First-principles data

Formula  Case  Functional  Remark  Result
clean TiN(100) surface  reaction MoO2Cl2 → MoO2Cl* + Cl* at a full inhibitor layer of thiophene (bound by thiophene → C4H3S* + ½ H2; 3.9 per nm²), 1.78 nm² cell, gas at 10 Pa  transition-state theory on optB88-vdW//r²SCAN+rVV10  not checked against measurements; an unconfirmed saddle; its electronic state is in doubt; other bonds change too; the product can fall back, so it assumes a further step that takes 1 s; with estimated vibrations  log10 of the net rate per site in s⁻¹, ignoring competing reactions (250 °C) 2.6; log10 of the net rate per site in s⁻¹, ignoring competing reactions (400 °C) -1.0; log10 of the net rate per site in s⁻¹, ignoring competing reactions (550 °C) -3.3
bare Mo(110) slab  reaction [C4H9S]* + AlEt3 → Et* + [C4H9S]AlEt2 (AlEt3 = triethylaluminium) at a full inhibitor layer of butanethiol (bound by BuSH → C4H9S* + ½ H2; 5.9 per nm²), less one molecule per cell,, 1.54 nm² cell, gas at 10 Pa  transition-state theory on rev-vdW-DF2//r²SCAN+rVV10  not checked against measurements; a higher saddle may lie on the way; from a constrained structure, not a true saddle; the separated products may be too high; the top may be a constrained point on the way into the layer; with estimated vibrations  log10 of the net rate per site in s⁻¹, ignoring competing reactions (150 °C) -22.4; log10 of the net rate per site in s⁻¹, ignoring competing reactions (250 °C) -18.6; log10 of the net rate per site in s⁻¹, ignoring competing reactions (350 °C) -16.1